DFT results

Within LAK on r²SCAN+rVV10 geometries, Sb-doped 2H-MoSe2 (P63/mmc) with 1% of Se sites substituted (3.2×10²⁰ cm⁻³) (bulk layered crystal, periodic array of neutral dopants, at the undoped r2SCAN+rVV10 lattice, no spin-orbit coupling) (remark: the same calculation in HSE06 missed its lab check) is found to have an optical effective mass of the undoped host at the same hole concentration in the rigid-band approximation of 0.944 m_0 and an unscreened plasma energy of the undoped host in the rigid-band approximation at the same hole concentration of 0.687 eV. Within optB88-vdW//rev-vdW-DF2, MoCl4 adsorbed on Mo(321) with an H precoverage of 10.8 nm⁻² (1.11 nm² cell) (remark: the same calculation in rev-vdW-DF2 missed its lab check on clean surfaces; an adsorbed state may be short-lived; it may split as it lands) is found to have an adsorption energy E_ads (negative = bound) of -4.57 eV and an adsorption energy difference from the bare surface (positive if weaker) of 1.33 eV. An O atom (neighbours Zn at 1.89 Å (which has 4 O), Zn at 1.89 Å (4 O), Zn at 1.94 Å (4 O); 2.55 Å from the defect) at interstitial H (charge -1; as H on metal; nearest metals Zn at 1.6 Å, Zn at 1.7 Å, Zn at 2.4 Å, Zn at 2.4 Å and Zn at 3.0 Å) in a-Ga-Zn-O (cation ratio Ga:Zn = 1:5) was studied in DFT (r2SCAN) (remark: such values missed their lab check; a learned potential made the glass; usually not the lowest form at this charge), where its nuclear quadrupole coupling constant C_Q of ¹⁷O equals 4.56 MHz and its η (EFG) equals 0.70. An iridium dopant on a zirconium site in baddeleyite (zirconium oxide) (net spin 0 μB at charge -1 and 1 μB at charge -2) was studied in DD-r²SCAN (remark: a lower electronic state was found; one charge is never the lowest (negative U); such values missed their lab check), where its Franck–Condon shift dFC in charge state -1, from the geometry of charge state -2 equals 3.20 eV. An O atom (bonded to 1 In, 1 Ga and 2 Zn at 1.86 to 2.32 Å) in amorphous oxide with a metal composition of In:Ga:Zn = 1:1:2 (defect-free, quenched sample 8) was studied in DFT (r2SCAN) (remark: such values missed their lab check; a learned potential made the glass), where its nuclear quadrupole coupling constant C_Q of ¹⁷O equals 3.82 MHz and its η (EFG) equals 0.75. the SnCl2 + SiH2Cl2 → Sn(SiHCl2)Cl + HCl silylation transition state in the gas phase (singlet path) was studied in ωB97X-D3(BJ), where its forming H–Cl bond length equals 1.52 Å and its MBO(H···Cl) for the bond being formed equals 0.48. An O atom (bonded to 2 In and 1 Ga; 3.04 Å from the defect) at an O vacancy holding two H (charge 0; as two H on metals; the missing O was bonded to 2 In and 1 Ga; nearest metals Ga at 2.0 Å, In at 2.0 Å, In at 2.2 Å, Ga at 3.2 Å and Ga at 3.4 Å) in amorphous oxide with a metal composition of In:Ga:Zn = 3:2:1 was studied in LAK on r²SCAN geometries (remark: such values missed their lab check; a learned potential made the glass), where its nuclear quadrupole coupling constant C_Q of ¹⁷O equals 4.13 MHz. An O atom (bonded to 3 In and 1 Zn; 3.50 Å from the defect) at an O vacancy holding two H (charge +2; as one H on metal and a hydroxyl; the missing O was bonded to 3 In and 1 Zn; nearest metals Zn at 1.8 Å, In at 2.2 Å, In at 2.3 Å, In at 2.8 Å and In at 3.0 Å) in amorphous In-Zn oxide (In:Zn = 1:1) was studied in DFT (r2SCAN) (remark: not checked against measurements; a learned potential made the glass; without the cell's charged background, about 0.2 eV higher per unit of positive charge; with the core hole its sign may differ), where its initial-state chemical shift of the O 1s binding energy from its mean in the defect-free film equals 0.19 eV and its initial-state ΔBE(O 1s) vs. the same atom without the defect equals -0.02 eV.